Calculated properties

Task: estimate the TASK result for monoclinic In3AsP2 [Cc].
Answer: calculated band gap 1.44 eV

Task: estimate the r2SCAN meta-GGA result for orthorhombic Sc2SbO [Pmmn].
Answer: net moment 0.00 μB per atom